Relaxed structures from a DFT study of these cases:
- C on O's site with added H near the interface of amorphous Al2O3 on amorphous In3GaZn2O8
- C on O's site near the interface of amorphous Al2O3 on amorphous In3GaZn2O8

They can include metastable forms and reference structures, such as a clean host or a free molecule. Learned potentials proposed many of the starting structures, and made any amorphous part.

A periodic cell (Al52CGa10HIn30O157Zn20, charge +5), relaxed in r2SCAN:
271
Lattice="11 0 0 0 11 0 0 0 26.1985" pbc="T T T"
O 0.368 10.173 0.225
O 7.544 9.495 0.326
In 8.323 3.524 0.371
In 2.561 3.819 0.587
O 5.603 7.18 0.661
Zn 6.832 0.22 0.828
Zn 3.564 0.404 0.76
O 9.286 5.198 1.068
Ga 5.794 5.295 1.055
In 3.512 7.471 1.083
In 9.423 9.207 1.15
O 6.039 3.225 1.167
O 1.377 7.813 1.203
O 3.907 5.24 1.416
In 0.117 6.141 1.387
Zn 0.059 2.558 1.567
O 3.311 9.736 1.735
O 9.212 2.29 1.789
O 3.37 2.084 1.936
Zn 1.369 9.778 1.935
O 1.099 4.067 2.265
O 5.828 0.134 2.545
O 9.554 7.569 2.485
O 0.851 0.902 2.557
Zn 8.54 5.809 2.739
O 8.929 10.56 2.715
In 5.415 2.194 2.792
O 6.604 5.634 2.788
O 3.996 7.302 3.166
Ga 2.344 1.63 3.406
Zn 4.121 5.214 3.378
In 4.429 9.486 3.474
Ga 10.415 0.188 3.574
Zn 8.982 2.724 3.619
O 0.357 9.532 3.701
O 0.625 6.599 3.791
O 7.251 1.964 3.963
O 9.56 4.512 4.099
O 4.733 3.55 4.239
Ga 10.301 7.873 4.201
O 6.24 8.935 4.239
In 7.34 10.714 4.202
In 0.715 4.51 4.297
Zn 2.397 7.209 4.337
O 3.253 0.264 4.369
In 6.432 6.892 4.536
O 10.184 1.503 4.84
O 1.799 2.669 4.839
O 2.679 5.348 4.836
O 8.591 7.133 5.02
Zn 1.716 9.967 5.043
O 3.157 8.74 5.273
In 6.423 2.802 5.649
O 6.863 4.905 5.689
O 8.794 10.183 5.733
Zn 4.3 0.467 6
O 6.284 0.468 5.989
In 3.301 3.852 6.015
In 8.931 5.007 6.04
O 10.89 8.178 6.066
O 5.256 6.933 6.306
Zn 1.136 1.63 6.372
O 4.589 2.328 6.595
O 0.124 4.663 6.583
In 9.331 0.93 6.708
O 1.107 10.705 6.679
O 8.283 2.87 6.807
In 8.763 8.368 6.85
Zn 0.376 6.52 6.965
In 3.988 8.272 7.153
Zn 5.869 5.424 7.276
O 2.156 2.889 7.588
O 9.274 6.379 7.611
Ga 0.728 9.175 7.672
O 4.261 10.404 7.745
O 1.877 7.586 7.767
O 6.966 8.777 7.917
O 10.857 1.685 7.994
O 4.149 4.692 8.011
In 6.412 10.82 8.011
In 0.366 3.666 8.508
O 10.056 9.009 8.548
O 8.318 0.622 8.569
In 3.986 2.522 8.588
In 7.72 2.777 8.841
O 6.76 4.745 8.924
O 5.826 1.662 9.072
Zn 0.927 0.625 9.223
Zn 8.479 5.68 9.2
O 4.261 8.15 9.33
O 1.506 9.774 9.354
O 9.496 3.998 9.579
Zn 2.186 7.375 9.676
In 6.506 8.19 9.837
In 3.498 10.168 9.781
In 4.733 5.26 9.925
O 2.765 1.232 9.992
Ga 10.044 8.143 10.175
O 1.494 3.879 10.32
O 8.41 7.227 10.378
O 0.404 6.951 10.492
O 6.588 10.2 10.46
In 8.555 0.077 10.61
O 4.397 3.357 10.68
O 10.674 1.016 10.784
O 7.821 2.098 10.924
O 5.888 6.54 11.023
Zn 5.844 2.043 11.076
Ga 2.71 2.744 11.126
O 3.028 6.182 11.053
O 9.705 9.463 11.463
In 9.105 3.54 11.648
In 1.073 5.412 11.758
O 3.637 9.566 11.824
C 10.731 1.056 12.065
Zn 7.666 6.671 12.184
In 4.366 7.438 12.172
Zn 5.634 10.277 12.331
O 7.748 4.778 12.532
O 5.359 1.101 12.633
O 10.868 3.755 12.595
O 9.665 0.83 12.706
O 6.116 8.476 12.717
O 2.621 2.677 12.962
Ga 9.858 8.978 13.246
Ga 1.111 1.698 13.348
O 8.587 7.705 13.565
In 2.476 9.355 13.564
O 0.576 8.376 13.654
O 0.903 5.622 13.844
O 3.382 7.517 13.915
O 5.688 3.59 14.046
Ga 6.108 1.703 14.203
Al 7.464 4.206 14.207
Zn 3.835 3.627 14.287
O 1.345 0 14.367
O 7.87 2.382 14.361
Al 10.963 4.185 14.443
H 0.418 10.651 14.433
In 6.976 8.599 14.602
O 6.538 10.666 14.672
O 0.279 2.398 14.785
O 9.299 4.595 14.804
O 9.715 10.084 14.819
Al 0.695 7.045 14.858
O 7.144 5.661 15.293
In 9.207 1.137 15.352
O 3.092 9.427 15.59
O 4.011 5.779 15.809
O 10.151 7.222 15.785
Al 3.619 7.624 15.799
Al 8.865 5.939 15.87
O 5.588 7.708 15.929
O 5.329 1.56 15.973
O 3.072 3.423 16.078
O 1.899 6.939 16.086
O 0.744 4.388 16.192
Al 5.682 5.866 16.345
Al 9.797 8.948 16.277
Al 6.218 0.073 16.373
Al 1.931 10.468 16.382
Al 2.397 5.189 16.454
Al 1.017 2.614 16.562
O 8.068 8.56 16.551
O 1.937 1.143 16.832
O 7.886 0.422 16.892
O 0.336 9.702 16.907
O 10.242 2.134 16.974
Al 4.55 2.842 16.951
O 5.632 4.228 17.216
O 8.759 5.077 17.428
O 5.5 9.825 17.361
Al 6.556 8.279 17.489
Al 9.379 3.46 17.676
O 3.806 7.774 17.799
O 6.593 6.433 17.948
O 7.745 2.864 18.028
Al 7.096 4.548 18.169
O 2.616 10.267 18.152
O 2.415 5.302 18.256
O 4.108 2.058 18.448
Al 4.111 9.396 18.358
Al 7.815 1.186 18.485
O 1.297 2.734 18.607
Al 2.461 1.164 18.705
Al 0.812 9.64 18.684
Al 2.673 6.948 18.861
O 1.296 7.996 19.112
O 6.344 0.556 19.191
O 6.812 8.577 19.245
O 10.015 3.506 19.316
Al 1.227 4.435 19.268
O 10.157 9.142 19.297
O 9.273 0.893 19.438
O 0.819 0.31 19.459
Al 10.81 1.89 19.521
O 0.041 5.714 19.522
Al 7.196 6.857 19.719
O 7.456 4.836 19.904
Al 10.668 7.459 19.919
Al 4.984 1.574 19.979
O 8.928 6.85 19.995
Al 9.395 5.082 20.089
O 4.491 9.388 20.141
Al 6.329 9.998 20.35
Al 9.428 10.354 20.315
O 3.279 0.915 20.404
O 3.409 6.77 20.463
O 5.864 2.88 20.936
O 1.958 4.288 20.902
O 5.898 6.451 20.882
O 7.926 10.234 21.119
O 0.479 1.979 21.208
Al 6.082 4.698 21.341
Al 4.776 7.803 21.27
O 5.497 0.408 21.428
Al 0.953 0.26 21.469
O 2.032 9.853 21.516
Al 3.746 10.507 21.512
O 0.122 7.47 21.636
Al 2.972 5.555 21.662
O 10.409 10.474 21.738
O 9.741 4.746 21.782
O 6.122 8.823 21.961
Al 1.407 3.112 22.124
O 4.373 4.629 22.236
Al 6.42 1.739 22.27
Al 1.67 8.201 22.401
Al 0.124 5.822 22.601
O 3.598 8.298 22.564
O 8.114 2.2 22.7
Al 7.531 9.534 22.695
O 7.141 4.836 22.836
O 1.902 6.361 22.78
O 2.801 2.441 23.003
Al 8.692 3.926 22.953
O 0.683 4.111 23.307
O 3.927 10.907 23.341
O 1 0.502 23.411
Al 10.45 10.039 23.439
Al 4.148 3.447 23.542
O 8.989 8.908 23.487
O 7.019 0.031 23.645
O 5.577 2.398 23.702
Al 2.629 0.914 23.903
O 0.742 8.862 23.88
O 10.134 6.004 24.041
O 5.007 6.462 24.109
Al 8.354 1.274 24.247
Al 4.125 7.922 24.205
Al 6.555 5.775 24.252
Al 5.365 10.795 24.382
Al 9.298 7.43 24.509
O 9.806 0.333 24.575
O 9.278 3.538 24.592
O 5.382 9.093 24.832
Al 10.975 4.139 24.912
O 7.581 7.123 24.855
O 4.026 3.427 25.317
Al 0.47 0.753 25.37
O 2.808 8.094 25.354
O 2.293 0.781 25.583
Al 5.699 2.627 25.612
O 6.597 4.613 25.589
Al 1.021 8.496 25.649
O 7.449 1.78 25.686
O 0.372 2.505 25.818
Al 6.558 8.217 25.843
O 5.17 0.778 25.861
O 10.258 7.884 25.913
O 1.06 5.087 25.971

A periodic cell (Al52CGa10HIn30O157Zn20, charge +5), relaxed in r2SCAN:
271
Lattice="11 0 0 0 11 0 0 0 26.1985" pbc="T T T"
O 0.319 10.071 0.225
O 7.55 9.48 0.295
In 8.275 3.476 0.431
In 2.578 3.8 0.615
Zn 3.576 0.364 0.741
O 5.589 7.184 0.666
Zn 6.864 0.216 0.793
Ga 5.777 5.295 1.028
O 9.235 5.139 1.087
In 3.507 7.478 1.097
In 9.415 9.138 1.092
O 6.02 3.213 1.166
O 1.354 7.736 1.183
In 0.075 6.073 1.333
O 3.895 5.246 1.415
Zn 0.087 2.487 1.589
O 3.288 9.703 1.738
O 9.239 2.237 1.802
O 3.335 2.059 1.914
Zn 1.354 9.717 1.928
O 1.082 4.037 2.256
O 9.505 7.495 2.414
O 5.845 0.11 2.495
O 0.867 0.837 2.559
Zn 8.484 5.76 2.741
O 8.899 10.507 2.679
In 5.376 2.144 2.777
O 6.548 5.627 2.797
O 4.024 7.303 3.191
Ga 2.353 1.565 3.424
Zn 4.173 5.203 3.371
Ga 10.383 0.158 3.524
In 4.371 9.533 3.513
Zn 8.993 2.701 3.626
O 0.264 9.465 3.619
O 0.61 6.561 3.755
O 7.242 1.965 3.922
O 9.553 4.497 4.11
Ga 10.232 7.792 4.122
O 4.737 3.528 4.228
In 7.329 10.724 4.175
O 3.443 0.352 4.329
In 0.716 4.486 4.29
Zn 2.397 7.17 4.286
O 6.177 8.982 4.313
In 6.381 6.932 4.52
O 10.172 1.466 4.804
O 2.683 5.324 4.813
O 1.791 2.624 4.852
O 8.549 7.138 4.987
Zn 1.32 9.551 5.226
O 3.052 8.759 5.265
In 6.449 2.818 5.614
O 6.851 4.926 5.7
O 8.775 10.208 5.747
Zn 4.315 0.521 6.012
O 6.304 0.515 5.976
In 3.311 3.827 5.979
In 8.928 5.028 6.036
O 10.883 8.178 5.956
O 5.228 6.972 6.311
Zn 1.224 1.577 6.431
O 4.641 2.383 6.631
O 0.15 4.724 6.596
In 9.41 0.935 6.712
O 0.988 10.685 6.709
O 8.323 2.879 6.779
In 8.783 8.401 6.82
Zn 0.379 6.597 6.962
In 3.97 8.338 7.129
Zn 5.825 5.44 7.258
O 2.187 2.889 7.584
O 9.283 6.433 7.578
O 1.832 7.705 7.825
O 4.261 10.448 7.753
O 6.992 8.814 7.93
Ga 0.762 9.304 7.922
O 4.127 4.745 8.045
In 6.447 10.849 7.961
O 10.895 1.71 8.075
In 0.401 3.714 8.494
O 8.358 0.63 8.565
In 4.01 2.578 8.611
O 10.059 9.014 8.593
In 7.729 2.783 8.798
O 6.771 4.758 8.907
O 5.844 1.652 9.055
Zn 8.472 5.725 9.153
O 4.243 8.199 9.316
Zn 0.949 0.799 9.435
O 9.486 4.034 9.52
O 1.511 9.933 9.514
Zn 2.276 7.372 9.699
In 6.52 8.26 9.849
In 3.546 10.226 9.83
In 4.797 5.284 9.938
O 2.823 1.304 10.07
Ga 10.056 8.154 10.231
O 1.545 3.921 10.308
O 8.426 7.243 10.371
O 0.463 7.01 10.524
In 8.621 0.1 10.609
O 6.641 10.236 10.554
O 4.479 3.381 10.677
O 7.83 2.084 10.902
O 10.693 1.111 11.001
Zn 5.857 1.962 11.04
O 5.902 6.614 11.014
O 3.083 6.189 11.087
Ga 2.783 2.838 11.187
O 9.722 9.497 11.508
In 9.032 3.599 11.559
In 1.134 5.452 11.757
O 3.713 9.563 11.846
Zn 7.654 6.687 12.165
In 4.394 7.471 12.222
C 10.788 1.181 12.291
O 10.775 3.923 12.477
O 7.698 4.791 12.525
Zn 5.707 10.293 12.457
O 5.282 1.124 12.634
O 6.152 8.465 12.793
O 9.723 0.975 12.94
O 2.662 2.903 13.003
Ga 9.898 8.926 13.275
Ga 1.347 1.652 13.531
O 8.646 7.597 13.546
O 0.619 8.345 13.627
In 2.487 9.409 13.571
O 1.01 5.567 13.939
O 3.326 7.491 13.925
O 5.549 3.8 14.07
Ga 5.843 1.953 14.154
Al 10.897 4.22 14.223
Al 7.407 4.256 14.197
O 7.663 2.435 14.294
O 1.652 0.09 14.403
Zn 3.714 4.145 14.37
In 7.072 8.536 14.642
O 6.625 10.634 14.674
O 0.692 2.752 14.85
O 9.318 4.59 14.84
O 9.492 9.909 14.82
Al 0.756 7.061 14.856
In 8.692 0.825 15.113
O 7.151 5.693 15.286
O 3.099 9.365 15.631
H 10.598 2.249 15.693
O 3.984 5.734 15.796
O 10.211 7.216 15.758
Al 3.619 7.625 15.817
O 5.205 1.557 15.9
Al 8.867 6.016 15.855
O 5.568 7.682 15.924
O 3.01 3.519 16.227
O 1.887 6.915 16.151
Al 1.896 10.512 16.217
Al 6.091 0.061 16.343
Al 9.809 8.904 16.31
Al 5.688 5.854 16.366
O 9.997 2.053 16.466
Al 1.412 2.732 16.65
Al 2.336 5.255 16.643
O 8.088 8.394 16.587
O 1.991 1.126 16.841
O 0.559 4.315 16.828
O 0.343 9.704 16.845
O 7.742 0.362 16.91
Al 4.553 2.847 16.979
O 5.693 4.183 17.176
Al 9.662 3.601 17.399
O 8.809 5.165 17.41
O 5.459 9.797 17.353
Al 6.529 8.248 17.497
O 3.81 7.72 17.826
O 7.964 2.903 17.89
O 6.564 6.403 17.944
Al 7.205 4.503 18.108
O 2.608 10.25 18.141
Al 7.845 1.252 18.428
O 4.147 2.023 18.446
O 2.466 5.303 18.39
Al 4.077 9.363 18.357
O 1.393 2.629 18.642
Al 0.834 9.633 18.617
Al 2.497 1.085 18.727
Al 2.675 6.958 18.949
O 10.189 3.509 19.136
O 1.303 8.013 19.126
O 6.385 0.608 19.177
Al 1.087 4.405 19.173
O 6.793 8.559 19.234
O 10.138 9.133 19.198
O 9.319 0.902 19.351
O 10.996 5.77 19.431
O 0.822 0.258 19.473
Al 10.857 1.865 19.536
Al 7.179 6.831 19.708
O 7.484 4.8 19.853
Al 10.64 7.474 19.894
Al 5.016 1.569 19.996
Al 9.389 5.082 19.986
O 8.899 6.857 20.013
O 4.494 9.371 20.133
Al 9.438 10.352 20.242
Al 6.334 10.005 20.314
O 3.297 0.898 20.408
O 3.397 6.782 20.534
O 1.84 4.308 20.883
O 5.894 6.417 20.874
O 5.881 2.867 20.958
O 7.939 10.243 21.062
O 0.464 1.93 21.219
Al 6.089 4.668 21.344
Al 4.79 7.784 21.301
Al 0.954 0.207 21.45
O 5.517 0.395 21.404
O 2.052 9.824 21.518
Al 3.764 10.491 21.501
O 9.806 4.65 21.636
O 0.122 7.453 21.606
Al 2.921 5.518 21.66
O 10.405 10.421 21.69
O 6.135 8.822 21.952
Al 1.366 3.102 22.101
O 4.337 4.603 22.224
Al 6.477 1.708 22.302
Al 1.668 8.169 22.387
Al 0.074 5.781 22.536
O 3.595 8.277 22.584
O 8.143 2.295 22.686
Al 7.53 9.589 22.66
O 7.155 4.869 22.829
O 1.848 6.317 22.8
O 2.752 2.429 23.014
Al 8.779 4.082 22.979
O 0.61 4.057 23.316
O 3.943 10.911 23.311
O 0.988 0.444 23.391
Al 10.427 10.017 23.401
Al 4.126 3.419 23.53
O 8.959 8.913 23.467
O 7.011 0.099 23.577
O 5.569 2.4 23.698
O 9.805 5.898 23.79
Al 2.615 0.869 23.877
O 0.715 8.825 23.861
O 4.981 6.446 24.125
Al 6.535 5.772 24.244
Al 4.118 7.918 24.217
Al 8.494 1.477 24.255
Al 9.23 7.395 24.427
Al 5.384 10.811 24.351
O 9.811 0.321 24.557
O 9.304 3.365 24.61
O 5.367 9.108 24.829
Al 0.034 3.861 24.944
O 7.537 7.125 24.859
O 4.004 3.403 25.314
Al 0.482 0.617 25.36
O 2.793 8.063 25.358
O 2.296 0.615 25.551
Al 5.687 2.61 25.594
O 6.592 4.604 25.583
Al 1.002 8.417 25.618
O 7.449 1.772 25.683
O 5.17 0.772 25.847
O 10.255 7.748 25.831
Al 6.534 8.222 25.834
O 0.423 2.345 25.85
O 0.995 4.965 25.941

A periodic cell (Al52CGa10HIn30O157Zn20, charge +5), relaxed in r2SCAN:
271
Lattice="11 0 0 0 11 0 0 0 26.1985" pbc="T T T"
O 7.535 9.484 0.28
O 0.234 10.031 0.341
In 8.211 3.469 0.491
Zn 3.48 0.388 0.731
In 2.59 3.825 0.663
O 5.58 7.212 0.664
Zn 6.839 0.203 0.822
O 9.259 5.098 1.126
Ga 5.779 5.333 1.055
In 3.501 7.499 1.108
In 9.361 9.081 1.136
O 5.995 3.17 1.175
O 1.337 7.714 1.18
O 3.905 5.269 1.444
In 0.092 6.04 1.39
Zn 0.049 2.59 1.705
O 3.257 9.724 1.749
O 9.21 2.241 1.846
O 3.296 2.075 1.912
Zn 1.337 9.627 2.002
O 1.089 4.111 2.312
O 5.858 0.126 2.516
O 9.507 7.466 2.458
O 0.857 0.886 2.583
O 8.886 10.49 2.708
In 5.345 2.144 2.835
O 6.558 5.66 2.813
Zn 8.498 5.724 2.781
O 4.014 7.344 3.194
Zn 4.203 5.259 3.413
Ga 10.376 0.17 3.526
Ga 2.344 1.588 3.466
In 4.382 9.574 3.52
Zn 8.972 2.739 3.677
O 0.265 9.483 3.662
O 0.632 6.59 3.78
O 7.22 1.998 3.967
O 9.573 4.528 4.168
Ga 10.232 7.796 4.171
In 7.35 10.758 4.241
O 3.568 0.46 4.306
O 4.746 3.576 4.254
Zn 2.413 7.221 4.328
O 6.193 9.019 4.315
In 0.742 4.534 4.381
In 6.444 6.98 4.563
O 10.149 1.496 4.78
O 1.812 2.655 4.91
O 2.712 5.38 4.874
O 8.569 7.177 5.066
O 3.067 8.823 5.281
Zn 1.286 9.535 5.316
In 6.484 2.847 5.692
O 6.884 4.964 5.728
O 8.833 10.242 5.79
Zn 4.371 0.557 6.041
In 3.361 3.879 6.026
O 10.893 8.189 5.968
O 6.376 0.559 6.061
In 8.964 5.094 6.107
O 5.319 7.082 6.363
Zn 1.316 1.642 6.543
In 9.475 1 6.715
O 4.655 2.42 6.677
O 0.194 4.797 6.665
O 8.393 2.953 6.826
O 1.02 10.747 6.75
In 8.876 8.481 6.934
Zn 0.436 6.681 7.05
In 4.016 8.413 7.173
Zn 5.883 5.526 7.289
O 2.241 3.006 7.673
O 9.371 6.505 7.656
O 4.29 10.493 7.725
O 1.883 7.827 7.872
O 10.96 1.787 8.097
O 4.227 4.816 8.106
Ga 0.922 9.474 8.087
In 6.454 10.891 8.075
O 7.195 8.9 8.178
O 8.414 0.688 8.557
In 0.461 3.792 8.592
In 4.084 2.683 8.695
O 10.22 9.129 8.734
In 7.83 2.875 8.863
O 6.897 4.849 8.907
O 5.976 1.833 9.027
Zn 8.55 5.83 9.24
O 4.339 8.245 9.374
Zn 1.134 0.996 9.534
O 9.56 4.12 9.644
O 1.728 10.124 9.613
Zn 2.44 7.494 9.726
In 3.809 10.345 9.935
In 5 5.309 9.996
In 6.645 8.411 10.113
O 2.968 1.486 10.152
O 5.973 10.445 10.337
In 9.099 0.243 10.43
Ga 10.233 8.222 10.373
O 1.423 3.967 10.538
O 8.609 7.312 10.474
O 0.718 7.204 10.737
O 4.608 3.427 10.769
O 10.754 1.471 10.903
Zn 5.97 1.816 11.021
O 7.981 2.025 10.98
O 3.314 6.292 11.013
O 6.172 6.551 11.134
Ga 2.881 3.029 11.379
O 9.748 9.618 11.532
In 9.348 3.466 11.629
In 1.509 5.606 11.945
O 3.702 9.609 12.018
Zn 8.011 6.601 12.233
In 4.604 7.55 12.15
O 6.339 8.652 12.583
O 5.314 1.276 12.74
Ga 0.146 1.385 12.665
O 2.082 1.513 12.736
Zn 5.578 10.4 12.729
O 8.285 4.77 12.81
O 2.737 4.119 12.908
O 10.716 3.085 13.228
In 2.437 9.113 13.532
Ga 9.87 9.341 13.469
O 10.115 0.278 13.578
O 8.774 7.778 13.554
O 0.323 5.738 13.716
O 3.481 7.282 13.823
C 2.481 1.092 13.872
O 0.525 8.515 13.873
O 5.857 3.842 14.137
Zn 4.116 4.566 14.069
Ga 6.056 1.989 14.245
O 1.841 0.158 14.412
H 3.344 1.551 14.354
Al 7.667 4.2 14.403
O 7.868 2.333 14.48
Al 10.813 4.265 14.541
In 7.157 8.504 14.629
O 6.346 10.424 14.675
Al 0.528 7.05 14.898
O 9.202 9.72 15.257
In 9.118 0.86 15.38
O 7.239 5.672 15.418
O 9.298 4.394 15.451
O 3.095 9.241 15.534
Al 3.646 7.495 15.742
O 4.071 5.625 15.77
O 5.261 1.505 15.912
O 1.932 6.737 15.876
O 5.589 7.599 15.902
O 0.848 4.175 15.97
O 10.236 7.123 16.081
O 3.034 3.329 16.297
Al 8.73 6.183 16.32
Al 6.082 10.966 16.319
Al 2.418 5.061 16.428
Al 5.725 5.75 16.403
Al 2.012 10.338 16.365
O 10.436 2.108 16.556
Al 1.312 2.571 16.713
Al 9.777 8.795 16.678
O 2.055 1.005 16.819
O 8.093 7.975 16.784
O 0.424 9.626 16.845
O 7.733 0.286 16.889
Al 4.532 2.741 16.992
Al 9.459 3.502 17.234
O 5.659 4.087 17.227
O 5.452 9.704 17.367
Al 6.459 8.123 17.523
O 7.882 2.798 17.819
O 8.744 5.125 17.759
O 3.74 7.625 17.768
O 6.437 6.296 18.03
O 2.649 10.141 18.145
Al 7.095 4.381 18.234
O 2.274 5.225 18.211
Al 7.771 1.153 18.414
Al 4.099 9.229 18.388
O 4.152 1.915 18.483
O 1.391 2.611 18.574
Al 0.848 9.564 18.611
Al 2.514 1.033 18.716
Al 2.594 6.836 18.873
O 10.184 3.461 18.975
O 10.04 9.066 18.974
O 1.237 7.93 19.088
O 6.346 0.522 19.2
Al 1.076 4.328 19.244
O 9.276 0.825 19.284
O 6.721 8.474 19.256
O 0.81 0.216 19.354
Al 10.8 1.812 19.404
O 10.986 5.7 19.433
Al 7.116 6.759 19.758
O 7.397 4.684 19.949
Al 9.333 5.006 19.851
Al 10.588 7.39 19.858
Al 4.982 1.482 20.048
O 8.851 6.798 19.967
O 4.456 9.277 20.149
Al 9.379 10.267 20.16
Al 6.288 9.925 20.345
O 3.208 0.825 20.437
O 3.349 6.671 20.462
O 1.833 4.218 20.889
O 5.843 6.34 20.923
O 5.836 2.772 21.012
O 7.912 10.178 21.04
O 0.425 1.901 21.077
Al 0.967 0.159 21.302
Al 4.751 7.71 21.303
O 5.45 0.303 21.414
Al 6.049 4.583 21.401
O 2.007 9.7 21.391
O 9.757 4.609 21.549
O 10.415 10.323 21.542
Al 3.704 10.394 21.514
O 0.051 7.43 21.566
Al 2.888 5.454 21.658
O 6.12 8.752 21.95
Al 1.281 3.01 22.1
O 4.293 4.541 22.252
Al 6.464 1.614 22.363
Al 1.606 8.124 22.352
Al 10.996 5.741 22.468
O 3.547 8.208 22.564
O 8.127 2.271 22.714
O 1.769 6.264 22.744
Al 7.509 9.558 22.666
O 7.116 4.824 22.871
Al 8.772 4.102 22.968
O 0.966 0.392 23.132
O 2.675 2.4 23.055
O 0.502 3.988 23.296
Al 10.491 10.088 23.32
O 3.848 10.853 23.314
O 8.988 8.968 23.449
O 6.923 0.054 23.539
Al 4.075 3.356 23.559
O 5.519 2.334 23.727
O 9.716 5.895 23.706
Al 2.486 0.798 23.837
O 0.708 8.826 23.844
O 4.95 6.418 24.129
Al 4.08 7.888 24.215
Al 8.57 1.576 24.306
Al 6.519 5.773 24.266
Al 5.311 10.791 24.342
Al 9.219 7.423 24.383
O 9.878 0.371 24.553
O 9.282 3.364 24.635
O 7.512 7.169 24.803
O 5.316 9.089 24.817
Al 0.025 3.822 24.974
O 3.984 3.377 25.342
O 2.758 8.037 25.356
O 2.155 0.521 25.509
Al 0.369 0.599 25.624
Al 5.64 2.538 25.626
O 6.612 4.66 25.648
Al 0.965 8.387 25.616
O 7.432 1.747 25.685
O 10.23 7.725 25.809
Al 6.512 8.237 25.814
O 5.106 0.732 25.857
O 0.995 4.94 25.943
O 0.367 2.342 25.956
